Calculations on a (1 1 0) slab of Ba$_{8}$IrO$_{2}$ (space group C2/m) (Ba-terminated, with Ba and O beneath) with r²SCAN+rVV10 yield an average surface stress (f$_{xx}$ + f$_{yy}$)/2 (positive in tension) of 0.0 N/m.

With r²SCAN, we obtain for a (0 0 1) slab of Ag$_{3}$SbS$_{4}$ (space group I-42m) (terminated by a half-occupied layer of Ag, with 2 S beneath) an average surface stress (f$_{xx}$ + f$_{yy}$)/2 (positive in tension) of 0.2 N/m.

With r²SCAN, we obtain for the (100) surface of YNiIn2 (space group Cmcm) (ending in YNiIn2 over YNiIn2) an average surface stress (f$_{xx}$ + f$_{yy}$)/2 (positive in tension) of 1.7 N/m.

Calculations on a (10-11) slab of BiSb$_{2}$Te$_{4}$ (space group R-3m) (Te-terminated, with Sb, Te and Bi beneath) with r²SCAN+rVV10 yield an average surface stress (f$_{xx}$ + f$_{yy}$)/2 (positive in tension) of 0.7 N/m.